DFT results

Ge1 Pd4(100) [Cmmm, No. 65], 6.0 Å film / r2SCAN / work function 4.80 eV
Ga1 Pd2 Y2 [P4/mbm, No. 127], neutral antisite Pd on the Ga sublattice (Pd_{Ga}), 30-atom cell, from the pure elements / r2SCAN+D3(BJ)-ATM / formation energy -0.03 eV
Mo2VS3Se3 [Cm], sheet, 1 layer / LDA / computed band gap 0.00 eV
Pd2 Sn1 Ti1, thin (110)-oriented layer, about 9 Å thick, with Pt for the outermost Pd / HSE06 / density of states within about 0.2 eV of the Fermi level 0.481 states/eV per atom
NiSi [Pmmn], (100) surface, 8.8 Å film / LDA / work function 4.80 eV [experiment: NiSi (Pnma): work function 4.84 eV (approximate value)]
hafnon (HfSiO₄), Mn-for-Hf substitution (Mn_{Hf}), 1 in 6 / PBEsol / substitution energy 9.36 eV
C3 N3 Nb1 Ti5 [P3m1, No. 156], neutral Ti vacancy defect (v_{Ti}) (site 4 of 5), 48-atom cell / r2SCAN / density of states within about 0.4 eV of the Fermi level 0.305 states/eV per atom
Pb5 S7 Sn2 [P1̄, No. 2], neutral Pb vacancy defect (v_{Pb}) (site 3 of 3), 28-atom cell, from the pure elements / SevenNet-l3i5 (machine-learned potential) / formation energy 0.96 eV
InGa3Se4 [P2/m], sheet, 2 layers / PBEsol+D3(BJ) / hole mass (harmonic mean over directions) 2.605 m_e
ordered Sn₀.₆Si₀.₃Ge₀.₁ [Cm, No. 8] / r2SCAN / volume 28.7 Å³ per atom
Cd2HgS2Se [Cmc21] / PBEsol / hole mass (harmonic mean over directions) 0.139 m_e / shear modulus (Hill average) 15.92 GPa / Young's modulus (Hill average) 43.75 GPa / Poisson's ratio (Hill average) 0.374 / longitudinal speed of sound in a polycrystal 3.622 km/s / transverse speed of sound in a polycrystal 1.627 km/s
HoAsO4 [I41/amd], (100) surface, 10.6 Å film / PBEsol / mean distance to the nearest neighbour 1.793 Å / distance between the film's outermost nuclei 9.601 Å / shortest distance between two atoms 1.673 Å